First-principles data

F-covered RuAl(110) at a coverage of 16.0 F atoms/nm², starting from the clean surface, removal of one surface atom as Ru(g), 1.00 nm² supercell by r2SCAN+rVV10 (remark: not checked against measurements; a rebuilt layer, which a real surface needn't reach; an upper bound; r2SCAN+rVV10's magnetism here may be an artefact) -> removal energy (at the easiest site found, with any ligands taken from the surface) 6.74 eV
hydroxylated monoclinic HfO2(-111), with 2.3 terminal OH and 2.3 bridging OH per nm², C atom (in CO2; bonded to 2 O, and to O of the surface) of reacted CO2 (turned into CHO3 (with OH from the slab, on Hf)), coverage 0.76 per nm² by r2SCAN+rVV10 (remark: other products may be lower) -> shortest bond length C-O 1.25 Å, longest bond length C-O 1.27 Å, bond length C-O (to the surface) 1.34 Å, height above the adsorbate-free surface's top heavy atom 0.7 Å
amorphous SiO₂ with 4.1×10¹⁴ OH/cm², reaction O-[C5H15N2Si]* + HfCl4 → O-HfCl3* + [C5H15N2Si]Cl at a full inhibitor layer of tris(dimethylamino)(methyl)silane (bound by SiMe(NMe2)3 + H* → SiC5H15N2* + C2H7N; 1.4 per nm²), less one molecule per cell,, surface cell area 1.45 nm² by HSE06-D3(BJ)//r2SCAN+rVV10 (remark: not checked against measurements; one patch of a glass that a learned potential made; the slab has a lower form) -> transition-state energy (relative to the separated reactants) 0.37 eV, activation barrier (from the adsorbed state) 1.91 eV, reaction energy (from the separated reactants to the adsorbed products) -0.58 eV, reaction energy (from the separated reactants to the separated products) 0.45 eV
interstitial oxygen in an a-Al₂O₃ stack contacted on both sides by TaN(001) electrodes, interface 2, 1.8 Å from the electrode's surface plane, 8.0×10¹³ /cm² by DFT-PBEsol (remark: one site in one model) -> number of Bader electrons that the electrode gains from the defect -0.49, Bader charge of the O atom -1.57 e
polar Pca2₁ phase of ZrO₂ with 6.25 cat.% Ti, biaxially strained (-3%) (111) film, single Zr₃₀Ti₂O₆₄ SQS, coherent polarization reversal, O-crossing path through Pbcm (cation planes traversed) by r2SCAN+rVV10 (remark: not checked against measurements) -> switching barrier 85.7 meV per formula unit, energy of the reversed state relative to the start, with the dopants left in place -5.8 meV per formula unit, spontaneous polarization (half the charge switched along c) 64.5 μC/cm², spontaneous polarization (normal to the film) 38.9 μC/cm²
CoSi (P213), Mn on Co's site by DFT-PBEsol (remark: it's magnetic in only some functionals) -> local magnetic moment of the Mn defect atom along the cell's 0.00 μB
amorphous oxide with a metal composition of In:Ga:Zn = 1:3:2, O atom (bonded to 2 Ga and 1 Zn; 2.28 Å from the defect) at interstitial H (charge -1; as a hydroxyl; nearest metals Zn at 2.6 Å, In at 2.6 Å, In at 2.7 Å, Ga at 3.0 Å and Ga at 3.1 Å) by HSE06 on r2SCAN geometries (remark: such values missed their lab check; a learned potential made the glass; metals trap two of the electrons, and in HSE06 such forms are almost never as stable as charge +1) -> quadrupole coupling C_Q of ¹⁷O 4.06 MHz
cadmoselite (cadmium(II) selenide), Mo at the Cd position (MoCd) by DD-RSH-CAM -> distance from the Mo atom to its nearest neighbour, Se (charge +2) 2.42 Å, displacement of the Mo atom from the lattice site (charge +2) 0.02 Å, distance from the Mo atom to its nearest neighbour, Se (charge +1) 2.51 Å, displacement of the Mo atom from the lattice site (charge +1) 0.15 Å, distance from the Mo atom to its nearest neighbour, Se (charge 0) 2.60 Å, displacement of the Mo atom from the lattice site (charge 0) 0.07 Å
[1-100]-tilt symmetric grain boundary on (11-22) in hcp-Hf by PBEsol + spin-orbit coupling + Landauer transport (remark: the same calculation in r2SCAN missed its lab check) -> specific resistance 3.10 fΩ m², mean electron reflection probability 62.2 %, Landauer conductance per area 0.2007 ×10¹⁵ S/m²
thermal ALD of IrSi on Si-terminated IrSi(011) (axes b < a < c) from Ir(acac)3, then SiH4, then H2, doses: 10 Pa for 2 s then 100 Pa for 10 s then 100 Pa for 10 s, with 5 s purges, acac: acetylacetonate by a mean-field microkinetic model on r2SCAN+rVV10//rev-vdW-DF2 (worse than guessing on published processes) (remark: this model missed its lab check; growth from the precursor alone may be false; the model has no sink for the precursor's carbon, so any that stays limits growth; unlimited, CVD-like growth from an endless supply of gas, off the film's composition, with solid SiO2 favoured) -> net Ir growth per cycle (300 °C) 0.25 atoms/nm², net Si growth per cycle (300 °C) 0.41 atoms/nm²
β-Si₃N₄(0001) (NH₂: 6.0 nm⁻², NH: 6.0 nm⁻²), etch step (*N)2(*NH)Sn(NH2) + HF(g) → (*N)2(*NH)SnF + NH3(g) (HF replacing NH2; Sn in place of the reacting Si atom), cell area 1.50 nm² by r2SCAN+rVV10 -> length of the new Sn-F bond in the product 1.94 Å
sinoite (disilicon dinitride oxide), antisite O on the N sublattice (ON), defect charge of -1 by DFT-r2SCAN (remark: such values missed their lab check; the frozen core may make Si's shifts 10 to 20% too large) -> initial-state Si 2p binding-energy shift from the perfect crystal (one atom 1.4 Å from the defect's centre) -0.76 eV, initial-state Si 2p binding-energy shift from the perfect crystal (one atom 1.8 Å from the defect's centre) -0.93 eV, initial-state Si 2p binding-energy shift from the perfect crystal (one atom 2.2 Å from the defect's centre) -1.32 eV, initial-state Si 2p binding-energy shift from the perfect crystal (one atom 3.3 Å from the defect's centre) -0.60 eV, initial-state Si 2p binding-energy shift from the perfect crystal (one atom 3.4 Å from the defect's centre) -0.46 eV, initial-state Si 2p binding-energy shift from the perfect crystal (one atom 4.0 Å from the defect's centre) -0.92 eV
amorphous In-Ga-Zn oxide (In:Ga:Zn = 5:1:3), O atom (bonded to 1 In and 2 Ga; to 1 In, 2 Ga and 1 Zn without the defect; 2.27 Å from the defect) at interstitial H (charge +1; as a hydroxyl; nearest metals Zn at 2.4 Å, In at 2.7 Å, Ga at 2.8 Å, In at 2.8 Å and Zn at 3.0 Å) by LAK on r2SCAN geometries (remark: such values missed their lab check; a learned potential made the glass) -> quadrupole coupling C_Q of ¹⁷O 4.59 MHz
the third intermediate in the aqueous cleavage of the Sb-O bond of Sb(OH)2-OSb(OH)2 (a cluster model of the native oxide of a III-V compound of Sb) by F⁻, 3 further explicit waters, etchant at 1 mol/L, associative path; at this point: adduct by ωB97M-V/SMD//B3LYP-D4 -> Sb-O Wiberg bond order (bond to the leaving group) 0.19, intrinsic atomic orbital charge on the central Sb 1.56 e, intrinsic atomic orbital charge on the leaving O -0.90 e, Sb-F Wiberg bond order (new bond) 0.42
Si(111) with one H on each top Si atom, etch step (*Si)SiH(OH)2 + H2O(g) → *SiH + SiH(OH)3(g) (H2O breaking the last Si-Si back bond), 1.15 nm² supercell by r2SCAN+rVV10 (remark: this method missed its lab check on barriers) -> activation barrier (from the adsorbed state) 1.29 eV, transition-state energy (relative to the separated reactants) 0.83 eV, reverse barrier (from the adsorbed products) 1.97 eV
IrH(PF₃)₄(g) + 9/2 O₃(g) → Ir(s) + 4 POF₃(g) + 9/2 O₂(g) + 1/2 H₂O(g) by r2SCAN+rVV10//rev-vdW-DF2 (remark: this method missed its lab check, putting depositions too far uphill) -> electronic reaction energy -18.83 eV, reaction free energy with each gas at 1 bar (200 °C) -21.03 eV, reaction free energy with each gas at 1 bar (300 °C) -21.50 eV, reaction free energy with each gas at 1 bar (400 °C) -21.95 eV